compound & system & functional & remark & silicon segregation energy ΔE$_{seg}$ (zero at the film center, negative = more stable) [eV per Si] \\
\hline
vacuum-separated Hf$_{0.5}$Zr$_{0.5}$O$_{2}$ ($\bar{1}$11) slab containing 6 cation layers and constructed from the monoclinic structure (space group P21/c) & Hf and Zr in alternate planes, with 2 H2O taken up on each face, doped with 1 Si for Hf per 44 Å² cell, dopants in the outermost cation layer at the face with the higher vacuum level before doping & LDA on r2SCAN+rVV10 geometries & the same calculation in r2SCAN+rVV10 missed its lab check; includes a lasting rearrangement of the host & -1.571 \\
slab model of the orthorhombic Pca21 HfO$_{2}$ (111) surface (free-standing, 6 cation layers) & polar axis c, with 1 × (OH⁻ added on the positive face and H⁺ added on the negative face), doped with 1 Si for Hf per 45 Å² cell, dopants in the outermost cation layer at the polarization's positive face & r2SCAN on r2SCAN+rVV10 geometries & the same calculation in r2SCAN+rVV10 missed its lab check & -1.326 \\